DFT results

With r2SCAN meta-GGA, we obtain for ZnGa₆Al in C2/m, no. 12 a DOS at the Fermi level of 0.33 per eV per atom.

Calculations on TbCoSi in P4/nmm, no. 129 with r2SCAN meta-GGA yield a DOS at the Fermi level of 0.41 per eV per atom.

With r²SCAN+rVV10, we obtain for CuZn₂SnSe₄ in I-42m, no. 121 a DOS at the Fermi level of 0.37 per eV per atom.

With r2SCAN meta-GGA, we obtain for Pd5Se2 in C2/c a DOS at the Fermi level of 0.52 per eV per atom.

Calculations on ordered BaZnGe₀.₅Si₀.₅ in P-6m2, no. 187 with r2SCAN meta-GGA yield a DOS at the Fermi level of 0.19 per eV per atom.

With r2SCAN meta-GGA, we obtain for Hf₅NbSi₄ in P4/m, no. 83 a DOS at the Fermi level of 0.52 per eV per atom.

Calculations on Li₈Hg₂In in R-3m, no. 166 with r2SCAN meta-GGA yield a DOS at the Fermi level of 0.36 per eV per atom.

With r2SCAN meta-GGA, we obtain for Ca₃Zn₂Ge₄ in C2/m, no. 12 a DOS at the Fermi level of 0.17 per eV per atom.

Calculations on Sc₃Pt in Cmcm, no. 63 with r2SCAN meta-GGA yield a DOS at the Fermi level of 0.90 per eV per atom.

With r2SCAN meta-GGA, we obtain for LaZrZn4 in P6/mmm a DOS at the Fermi level of 0.57 per eV per atom.

With r2SCAN meta-GGA, we obtain for Ni₃RhGa₄ in I4/mmm, no. 139 a DOS at the Fermi level of 0.46 per eV per atom.

Calculations on ScNi₂Ag in P4/mmm, no. 123 with r2SCAN meta-GGA yield a DOS at the Fermi level of 0.28 per eV per atom.